TiVO4 (Pmc21) by HSE03 -> net spin moment 0.17 μB per atom
Ca3HfTiMnO9 (P3m1, trigonal) by PBEsol+SOC -> net spin moment 0.20 μB per atom